First-principles data

harmonic transition-state theory on r2SCAN+rVV10//rev-vdW-DF2 gives the reaction HI* → H* + I* on Ir(111) precovered with 2.5 Me-amd per nm² (1.61 nm² cell, Me-amd: N,N'-dimethylacetamidinate) (remark: the same calculation in rev-vdW-DF2 missed its lab check on clean surfaces' barriers; the saddle is mainly another motion than the bond's breaking) a decadic logarithm of the forward rate coefficient in s⁻¹ at 200 °C of 10.5, a decadic logarithm of the forward rate coefficient in s⁻¹ at 300 °C of 11.0, a decadic logarithm of the forward rate coefficient in s⁻¹ at 400 °C of 11.3 and a log10(k_rev/s⁻¹) at 300 °C, per site at unit coverages of -5.6.

optB86b-vdW on r2SCAN geometries gives a Mn interstitial defect (Mn_i) in vanadium(III) nitride (space group P-6m2) (remark: not checked against measurements) a heat of solution of Mn from bulk manganese of 7.58 eV.

rev-vdW-DF2//r2SCAN+rVV10 predicts that the etch step (*O)2Si(OH)2 + H2O(g) + H2O(g) → (*O)Si(OH)3 + *OH + H2O(g) (H2O breaking the Si-O back bond, with a second H2O as the proton's relay; once the site has reacted with 1 H2O) on α-quartz SiO2(10-10) surface with 7.6 vicinal Si-OH groups per nm² (supercell cross-section 1.31 nm²) (remark: r2SCAN+rVV10 missed its lab check on barriers; a higher saddle may lie on the way) has a ΔE‡ relative to the adsorbed reactants of 1.57 eV, an E(TS) − E(separated reactants) of 0.31 eV and a reverse barrier height measured from the adsorbed product state of 0.48 eV.

ωB97X-D3(BJ) gives the transition state for the gas-phase protolysis reaction NbCl4F + HF → NbCl3F2 + HCl (singlet reaction channel) a d(H–Cl) of the forming bond of 1.51 Å and a Mayer bond order (MBO) of the H–Cl bond being formed of 0.54.

r2SCAN gives Nb on Ga's site in GaAl3P4 (space group P-43m) (an ordered alloy) a shortest Nb–P separation, defect charge +2 of 2.41 Å, a displacement of Nb from the lattice site in charge state +2 of 0.02 Å, a shortest Nb–P separation, defect charge +1 of 2.45 Å, a displacement of Nb from the lattice site in charge state +1 of 0.01 Å, a shortest Nb–P separation, defect charge 0 of 2.48 Å and a displacement of Nb from the lattice site in charge state 0 of 0.01 Å.

r2SCAN gives an O atom (bonded to 1 In, 1 Ga and 1 Zn; 3.48 Å from the defect) at an O vacancy holding one H (charge -1; as H on metal; the missing O was bonded to 2 Ga and 1 Zn; nearest metals Ga at 1.5 Å, Ga at 1.7 Å, Zn at 2.1 Å, Zn at 3.2 Å and Zn at 3.4 Å) in amorphous In-Ga-Zn-O (In:Ga:Zn = 1:1:2) (remark: not checked against measurements; a learned potential made the glass; metals trap two of the electrons, and in HSE06 such forms are almost never as stable as charge +1; without the cell's charged background, about 0.2 eV higher per unit of positive charge; with the core hole its sign may differ) an initial-state O 1s core-level binding energy shift relative to the O average in the defect-free film of -0.29 eV and a defect-induced initial-state shift in the O 1s binding energy of the same atom of -0.12 eV.

r2SCAN gives P21/c Hf0.75Zr0.25O2 with 6.25% of the cations replaced by Si (0 GPa, Hf23Zr7Si2O64 quasirandom supercell, single configuration) (remark: not checked against measurements) a total energy difference with respect to the polar Pca2_1 polymorph of -55.2 meV per formula unit.

RPBE//rev-vdW-DF2 gives the surface reaction CH2CHCHC(a) → CHCHCHC(a) + H(a) on the Si termination of HfSi(210) (unit cell axes b < c < a) (remark: not checked against measurements) a reaction energy relative to isolated adsorbed species, without coadsorbate interactions of 0.20 eV.

TASK gives a near-interface V_Si decorated with H at the Si3N4–Si(001) interface (1.2 angstroms inside the silicon from interface 1) (remark: one site in one model; a metastable level in HSE06; the passivant doesn't stay bonded at the defect; includes a wider rearrangement of the stack; its rebonding leaves an atom further out short of a bond; its depth differs with its charge; the same calculation in HSE06 missed its lab check) a trap energy ET − EV for the +1/0 transition, referenced to the Si valence band of 0.06 eV.

PBEsol on HSE06 geometries gives Ca on the Al site adjacent to Ca on the Al site (Ca_Al–Ca_Al) in aluminium nitride (charge 0, spin 1, about C1 symmetry, nucleus: Ca with 4 N at 2.18 to 2.25 Å, part of the defect, 2.21 Å from the atom with the most spin) a calcium-43 NQCC of -3.14 MHz and a net spin within the atom's Voronoi cell of 0.047 electrons.

r2SCAN+rVV10 predicts that S-doped monoclinic Hf0.5Zr0.5O2 (P21/c) with S on 1.56% of anion sites (0 GPa, Hf16Zr16O63S quasirandom supercell, single configuration) has a mean Born dynamical charge of Hf of 5.18 e, a mean Born dynamical charge of Zr of 5.28 e, a mean Born dynamical charge of O of -2.63 e and a mean Born dynamical charge of S of -1.92 e.

ωB97X-D3(BJ) predicts that the gas-phase abstraction SiH(N(CH3)2)3 + OH → Si(N(CH3)2)3 + H2O has a molar reaction entropy ΔrS at T = 298 K and p = 1 bar of 25.5 J/(mol K).

r2SCAN on HSE06 geometries predicts that F on O's site next to F on O's site in HfO2 (space group Pca21) (charge +1, spin 1/2, on the O site with 3 Hf at a mean 2.10 Å and the O site with 3 Hf at a mean 2.10 Å, about C1 symmetry, nucleus: Hf with 7 O at 2.06 to 2.23 Å, 3.33 Å from the atom with the most spin) (remark: this charge is never the stable one; the electron may be partly the host's own) has a net spin within the atom's Voronoi cell of 0.064 electrons.

r2SCAN predicts that a Zn atom (bonded to 4 O; 3.11 Å from the defect) at interstitial H (charge +1; as a hydroxyl; nearest metals In at 2.5 Å, In at 2.7 Å, In at 2.8 Å, Zn at 2.9 Å and Zn at 3.1 Å) in amorphous In-Ga-Zn-O (In:Ga:Zn = 2:1:3) (remark: not checked against measurements; a learned potential made the glass; without the cell's charged background, about 0.2 eV higher per unit of positive charge; with the core hole its sign may differ) has an initial-state Zn 1s core-level binding energy shift relative to the Zn average in the defect-free film of 0.23 eV and a defect-induced initial-state shift in the Zn 1s binding energy of the same atom of 0.01 eV.

PBEsol on HSE06 geometries gives In on the Ga site adjacent to Zn on the Ga site (In_Ga–Zn_Ga) in gallium mononitride (charge 0, spin 1/2, about Cs symmetry, nucleus: In with 4 N at 2.10 to 2.12 Å, part of the defect, 5.0 Å from the atom with the most spin) (remark: the isotropic part lacks core polarization) an indium-115 isotropic HFC constant of -49.6 MHz and a b(¹¹⁵In) (A∥ = a + 2b) of 6.72 MHz.

B3LYP-D4/C-PCM gives the first transition state in the aqueous cleavage of the Si-O bond of Si(GeH3)3-OH (a cluster model of SiGe) by acid hydrolysis with H3O⁺ (3 further explicit waters, etchant at 1 mol/L, associative path; at this point: Si-O forms and H transfer) a Si–O(leaving group) distance of 1.832 Å, an imaginary frequency magnitude of 60 cm^-1, an incipient Si–O bond length of 2.493 Å and an angle between the forming bond and the leaving-group bond of 176 deg.

ωB97M-V with measured sublimation enthalpies and rev-vdW-DF2's formation energy of the solid gives the reaction Ni(EtCp)2(g) + 4 AlH3(N(CH3)3)(g) → NiAl3(s) + Al(EtCp)(g) + EtCpH(g) + 4 N(CH3)3(g) + 11/2 H2(g) (EtCpH: 1-ethylcyclopentadiene) (remark: this method missed its lab check) a ΔH_rxn(298 K) of -1.14 eV.

RPBE on rescaled r2SCAN geometries predicts that carbon trapped by the nitrogen vacancy in Ti2AlN (titanium aluminum nitride) (space group P63/mmc) (C coordinated by 6 Ti, vacancy formation energy included, C from CH4 releasing H2, removed N referenced to elemental N) (remark: not checked against measurements) has an E_sol (no ZPE) of 2.63 eV and an impurity solution energy after r2SCAN zero-point correction of 2.10 eV.

HSE06 predicts that Ag on the B site (Ag_B) in Al7BN8 (space group Cm) (ordered phase of the alloy) has a shortest Ag–N separation, defect charge -2 of 2.25 Å and a displacement of Ag from the lattice site in charge state -2 of 0.07 Å.

HSE06 gives Mn on the Ti site (Mn_Ti) in rutile titanium(IV) oxide (space group P42/mnm) (total magnetization (μB): 3 for q = 0, 4 for q = -1) (remark: depends on the cell's size; such values missed their lab check) a spectral width of the emission at T = 0 K (e⁻ capture, initial q = 0) of 0.51 eV.

HSE06 (relaxed in HSE06) predicts that a-Ga2O3:O_i (at a site where it sits at charge 0 as a peroxide ion, one O bonded to Ga at 1.93 and 1.95 Å, the other O to Ga at 1.93 Å) (remark: a learned potential made the glass; not checked against measurements, and a related check on crystals missed; one site in one model; includes a lasting rearrangement of the glass) has a (−1/0) thermodynamic transition level below the conduction band edge of 1.29 eV, a (−2/−1) thermodynamic transition level below the conduction band edge of 1.97 eV, a (−2/0) thermodynamic transition level above the valence band edge of 2.07 eV and a (−2/−1) thermodynamic transition level above the valence band edge of 1.72 eV.

rev-vdW-DF2 gives an ordered monolayer of the sulfonic acid C4H10O3S (R-SO3H → RSO3* + ½ H2, R = butyl) on pristine (111) facet of Pt (coverage 4.28 molecules nm⁻², 2 per surface cell) (remark: not checked against measurements; includes a rearrangement of the surface) an energy of reaction per attached molecule starting from the unfunctionalised substrate and the gas (negative if downhill) of -0.78 eV and an area-normalized reaction energy with respect to the uncoated substrate and the vapor (negative values favorable) of -3.3 eV/nm².

DD-r2SCAN gives a N interstitial defect (N_i) in ordered Hf0.5Zr0.5O2 (space group Pc) (total magnetization (μB): 1 for q = 0, 0 for q = -1) (remark: one vibration describes it poorly; the host also self-traps holes; such values missed their lab check) an emission linewidth at 0 K for hole capture by the -1 charge state of 0.54 eV.

r2SCAN on r2SCAN+rVV10 geometries gives the reaction Si-C + HCl → Si-Cl + H-C of one molecule with one Si-C bond in a-SiOCN containing 11 at.% H (Si40O40N18C10H14 cell) (one 2.03 Å Si–C bond chosen for a low transition state, attacked Si bonded to 1 O, 1 N and 2 C, leaving C bonded to 4 Si at 99°, 115° and 116° to the bond) (remark: not checked against measurements; the glass is a bond-switching model) a pre-reactive complex energy relative to the separated reactants (free molecule and empty glass) of -0.29 eV.